Simulation summary

According to BEEF-vdW on rev-vdW-DF2 geometries, an ordered monolayer of the phosphonic acid C11H26NO3P (R-PO(OH)2 → RPO3H* + H*, R = 11-aminoundecyl, H* on a surface anion) on clean Cu2O(111) surface (packing density 3.23 molecules/nm², 1 per supercell) (remark: this kind of calculation missed its lab check; such changes were mostly too negative; a non-stoichiometric surface may be more stable; includes a rearrangement of the surface) has a ΔΦ (vacuum level shift, no band bending) of -1.50 eV. At the BEEF-vdW on rev-vdW-DF2 geometries level, an ordered monolayer of the alcohol C8H18O (R-OH → RO* + H*, R = octyl, H* on a surface anion) on clean monoclinic HfO2(-111) (packing density 2.29 molecules/nm², 1 per supercell) (remark: this kind of calculation missed its lab check; such changes were mostly too negative) shows a ΔΦ (vacuum level shift, no band bending) of -0.75 eV. According to r2SCAN+rVV10 on rev-vdW-DF2 geometries, an ordered monolayer of the phosphonic acid C10H6F17O3P (R-PO(OH)2 → RPO3* + H2, R = 1H,1H,2H,2H-perfluorodecyl) on bare Cu(111) (2.6 molecules per nm², 1 per cell) (remark: this kind of calculation missed its lab check; such changes were mostly too negative) has a work function change upon coating of 0.85 eV. According to r2SCAN+rVV10 on rev-vdW-DF2 geometries, an ordered monolayer of the thiol C4H10S (R-SH → RS* + ½ H2, R = butyl) on bare W(110) substrate (packing density 3.54 molecules/nm², 1 per supercell) (remark: this kind of calculation missed its lab check; such changes were mostly too negative) has a work function change upon coating of -1.86 eV. At the rev-vdW-DF2 level, an ordered monolayer of the alkyne C10H18 (R-C≡CH → RCC* + ½ H2, R = octyl) on bare Co(0001) substrate (packing density 3.81 molecules/nm², 1 per supercell) (remark: this kind of calculation missed its lab check; such changes were mostly too negative) shows a work function change upon coating of -1.24 eV. At the BEEF-vdW on rev-vdW-DF2 geometries level, an ordered monolayer of the amine C18H39N (R-NH2 → RNH2*, R = octadecyl) on bare Mo(110) substrate (packing density 4.77 molecules/nm², 1 per supercell) (remark: this kind of calculation missed its lab check; such changes were mostly too negative) shows a work function change upon coating of -2.70 eV. According to rev-vdW-DF2, an ordered monolayer of the carboxylic acid C12H24O3 (R-COOH → RCOO* + H*, R = 11-hydroxyundecyl, H* on a surface anion) on bare α-Al2O3(0001) (2.56 molecules per nm², 1 per cell) (remark: this kind of calculation missed its lab check; such changes were mostly too negative) has a ΔΦ (vacuum level shift, no band bending) of -1.84 eV. At the BEEF-vdW on rev-vdW-DF2 geometries level, an ordered monolayer of the thiol C11H24S (R-SH → RS* + ½ H2, R = undecyl) on bare Ru(0001) substrate (packing density 4.54 molecules/nm², 2 per supercell) (remark: this kind of calculation missed its lab check; such changes were mostly too negative) shows a work function change upon coating of -2.12 eV.